Calculated properties

HISS run on (10-10)-oriented CaSb surface in P63/mmc, no. 194, 4.1 Å film (remark: doubtful: it includes the strain energy of another functional's geometry) finished: surface energy = 0.6 J m⁻²